We ran DFT-r2SCAN on Ba₂AuP in #225 (+1.5% biaxial strain in the (111) plane, other dimensions held) and found that its calculated Eg^dir is 1.158 eV.
When Mg₂As₂S₄BrCl in #8 (on the lattice of Mg2Sb2S4BrCl) is calculated with DFT-HSE06, the calculated Eg^dir is 1.876 eV.